DFT results

HSE predicts that Ag at the Ga position (Ag_Ga) in InGaZnO4 (P2/m) (Ga and Zn ordered in rows, charge -1, spin 1/2, about Cs symmetry, nucleus: Ga with 5 O at 1.90 to 1.97 Å, 3.08 Å from the atom with the most spin) has a ⁶⁹Ga quadrupole coupling constant of -10.8 MHz, an asymmetry of the EFG tensor of 0.68, a site spin magnetisation (Voronoi-cell integration) of -0.002 electrons, a Ns↑ − Ns↓ in the atom's PAW sphere of -0.002 electrons and a p-orbital spin population in the atom's PAW sphere of -0.001 electrons. ωB97M-V/SMD//B3LYP-D4 gives the aqueous-phase reaction between CH3C(O)OOH and SiHF(GeH3)2 forming CH3COOH and SiF(OH)(GeH3)2 (undissociated molecules at 1 mol/L in pure water, no explicit solvent) (remark: checked against only a few measurements) a ΔG at 25 °C of -438.0 kJ mol⁻¹ and an electronic reaction energy of -446.6 kJ mol⁻¹. rev-vdW-DF2 predicts that the reaction cyclo[CH(SiCl2)CHCHCHCH]* → (Cp)* + SiCl2* on Si-terminated hexagonal MoSi2(10-11) (remark: not checked against measurements) has a ΔEr (each adsorbed species calculated separately) of 0.44 eV. r2SCAN+rVV10//rev-vdW-DF2 gives the surface reaction cyclo[CCHCH(O)CHCH](ads) → cyclo[CCCH(O)CHCH](ads) + H(ads) on Ir(211) (remark: not checked against measurements) a ΔEr (each adsorbed species calculated separately) of -0.47 eV. HSE06 + transition-state theory with r2SCAN prefactors gives an O vacancy in amorphous In-Ga-Zn oxide (In:Ga:Zn = 3:1:2) (168-atom sample no. 6) (remark: a learned potential made the glass; not checked against measurements; corrected for the glass's own relaxation; a lower path may be missing) a lg(D / cm² s⁻¹) at 100 °C for q = +2 of -20.5, a lg(D / cm² s⁻¹) at 200 °C for q = +2 of -16.4, a lg(D / cm² s⁻¹) at 300 °C for q = +2 of -13.7 and a lg(D / cm² s⁻¹) at 400 °C for q = +2 of -11.8. transition-state theory with Eckart tunneling on PW6B95-D3(BJ)//ωB97X-D3(BJ) predicts that the gas-phase reaction Ru(chd)(CO)2 + Si(NH2)(OSiH3)3 → RuH(NHSi(OSiH3)3)(chd)(CO)2 (second reactant: a molecular model of an amino group on oxide; surface modeled: silicon oxynitride; chd: 1,3-cyclohexadiene) (remark: not checked against measurements; the pair has a much lower bound form, so the molecule may stay on the site instead) has a log10 k_HPL at 100 °C (k in cm³/molecule/s) of -26.9, a log10 k_HPL at 200 °C (k in cm³/molecule/s) of -25.1, a log10 k_HPL at 300 °C (k in cm³/molecule/s) of -23.8 and a log10 k_HPL at 400 °C (k in cm³/molecule/s) of -22.8. RPBE//r2SCAN+rVV10 predicts that the etch step (*Si)SiCl3 + HCl(g) → *SiH + SiCl4(g) (HCl breaking the last Si-Si back bond; once the site has reacted with 2 Cl2; Ge in place of one of the site's Si neighbours) on Si(100)-(2×1), with one Cl on each dimer atom (1.18 nm² cell) (remark: not checked against measurements; includes the strain of a crowded layer) has an adsorption energy before reaction (negative if bound) of 0.04 eV. HSE06-D3//r2SCAN+rVV10 gives AlEt3 adsorbed on a free monolayer of h-BN (coverage 0.74 per nm², intact) (remark: not checked against measurements; counts from the monomer, though the vapour can be largely dimers) an E_ads (negative for stable adsorption) of -0.73 eV. rev-vdW-DF2 gives Cu_Si in Mo3Si(110) (Si-terminated, top-plane site) a height of the copper atom over the uppermost atoms of the pristine surface of 0.12 Å, a Cu displacement from the ideal lattice site of 0.13 Å, a r(Cu–nearest Mo) of 2.55 Å, a Bader charge of the copper atom of -0.32 e and a largest atomic displacement in the host lattice of 0.12 Å. PBEsol on r2SCAN+rVV10 geometries predicts that rutile TiO2–HfO2 with (001) superlattice ordering (7 and 1 cation planes in turn, stress-free, space group Pmna, the ideal rutile cell's axes a ≤ b) (remark: not checked against measurements) has an average a-axis dynamical effective charge of oxygen of -3.00 e, a mean Born effective charge Z*bb of O of -3.00 e and a site-averaged BEC of O along c of -3.65 e. r²SCAN predicts that yttrium interstitial in amorphous Al2O3 (charge +3, mean over cells) (remark: a learned potential made the glass) has a q_Bader(Y) at the migration saddle of 2.22 e, a total magnetisation at the diffusion saddle point of 0 μ_B, a NN distance of Y (migration transition state, TS) of 2.14 Å and a strain energy of the glass at the transition state of migration of 8.22 eV. HSE06 on r2SCAN+rVV10 geometries gives a (0001)-cut slab of B4 (wurtzite, P63mc) ZnO with 3 cationic layers and vacuum on both sides (2×2 cell, with 1 × (O²⁻ added on the positive face and O²⁻ taken off on the negative face) per 36 Å² cell) (remark: not checked against measurements; the k-mesh can miss a band edge) an EA (bulk band edge, positive polar face) of 5.01 eV and a χ (bulk CBM, P⁻ surface) of 5.12 eV.